Crystal & Case & Functional & Remark & E_vac − E_CBM [eV] \\
\hline
Sb2SeTe2 & sheet, two layers, parallel, Se over Sb & HSE06 & doubtful & 3.97 \\
GaS & sheet, two layers, parallel, S over Ga & PBE+D3(BJ) & - & 3.84 \\
WSeTe & two-dimensional crystal, two layers, turned 180°, Se over a hollow & HSE06@PBE & doubtful & 2.88 \\
InS & two-dimensional crystal, two layers, turned 180°, S over a hollow & HSE06 & - & 4.40 \\
PtSe2 & two-dimensional crystal, two layers, turned 180°, Se over a deeper Se & PBE+D3(BJ) & doubtful & 4.46 \\
WS2 & two-dimensional crystal, two layers, turned 180°, S over a hollow & HSEsol & - & 3.71 \\
SnSb2Te4 & two-dimensional crystal, two layers, turned 180°, Te over Te & LDA & - & 4.64 \\
SnS2 & two-dimensional crystal, two layers, parallel, S over Sn & r2SCAN & - & 5.39 \\
MoSeTe & sheet, two layers, parallel, Te over Mo & PBE+SOC & doubtful & 4.77 \\
Bi2SeTe2 & two-dimensional crystal, two layers, turned 180°, Te over Te & r2SCAN & - & 4.40 \\
WSSe & two-dimensional crystal & vdW-DF-cx & doubtful & 3.39 \\
BiSbSTe2 & sheet & LDA & doubtful & 5.19 \\
ordered AlSe0.5S0.5 & two-dimensional crystal, two layers, parallel, Se over Al & HSE06 & doubtful & 3.88 \\
MgCl2 & two-dimensional crystal, two layers, parallel, Cl over Cl & PBE+D4 & - & 2.27 \\
Bi2SSe2 & sheet & PBEsol+D3(BJ) & - & 4.85 \\
ZrS2 & two-dimensional crystal, two layers, parallel, S over a deeper S & SCAN & - & 5.37 \\
PbSe & two-dimensional crystal & HSE06@PBE & doubtful & 4.15 \\
MoSe2 & two-dimensional crystal, two layers, parallel, Se over Mo & LDA & doubtful & 4.02 \\
MoTe2 & two-dimensional crystal, two layers, parallel, Te over Te & LDA & - & 4.04 \\
ordered InTe0.5Se0.5 & two-dimensional crystal, two layers, turned 180°, Se over Te & optB88-vdW & doubtful & 3.90 \\
MoS2 & sheet, two layers, turned 180°, S over a hollow & MS2 & - & 4.35 \\
SnSSe & two-dimensional crystal, two layers, turned 180°, Se over Sn & HSEsol & doubtful & 5.58 \\
Zn2AsBr & two-dimensional crystal & HSEsol & - & 3.83 \\
BiSbTe3 & two-dimensional crystal, two layers, parallel, Te over Te & HSE06@PBE & doubtful & 4.10 \\